First-principles data

KLaTi2O6 (P4/mmm); HSE06+BSE; n at 589 nm including e–h interaction 2.519
CdBe3S3Se (Pmm2), -1.5% uniaxial strain along [100]; HSE06+BSE; n at 589 nm including e–h interaction 2.521
SrCaZr2O6 (Imm2), on the lattice of SrCaTi2O6; HSE06+BSE; n at 589 nm including e–h interaction 2.095
Ba2YSbO6 (Fm-3m), on the lattice of Ba2ScSbO6; G0W0+BSE; n at 589 nm including e–h interaction 2.071
RbAlTe2 (I4/mcm); G0W0+BSE; n at 589 nm including e–h interaction 2.522
Mg3ZnO4 (Pmmm); HSE06+BSE; n at 589 nm including e–h interaction 1.920
spinel CdAl2O4 (Fd-3m), +4.5% shear strain between [110] and [001]; G0W0+BSE; n at 589 nm including e–h interaction 1.882
post-perovskite MgGeO3, +1% biaxial strain in the (100) plane; HSE06+BSE; n at 589 nm including e–h interaction 1.992 [measured: unstrained MgGeO3 (phase not stated): refractive index = 1.741 (at 589 nm, least principal value)]